First-principles data

Formula & Case & Method & Result \\
\hline
ZrPtSe2Te2 & Bi substituting for Te (next to 2 Pt and 1 Zr) in a sheet, 25% Bi & GGA-PBE & height between the outermost atoms 3.618 Å; mean distance from the doped site to its 3 nearest neighbours 2.890 Å; change in area per atom 2.332 % \\
ordered Hf₃TaTe₀.₅S₀.₅Se₇ & neutral Hf-site vacancy (site 3 of 4) in a sheet, 24-atom cell & GGA-PBE & height between the outermost atoms 3.386 Å; mean outward shift of the defect site's first shell of neighbours -0.043 Å; largest shift of a host atom 0.366 Å \\
GaS & As substituting for S in a sheet, under +1.2% of biaxial strain in its plane, 5.56% As & GGA-PBE & height between the outermost atoms 4.715 Å; mean distance from the doped site to its 3 nearest neighbours 2.423 Å; change in area per atom 0.000 % \\
WS2 & neutral W vacancy in a sheet, 36-atom cell & GGA-PBEsol & height between the outermost atoms 3.137 Å; mean outward shift of the defect site's first shell of neighbours 0.034 Å; largest shift of a host atom 0.055 Å \\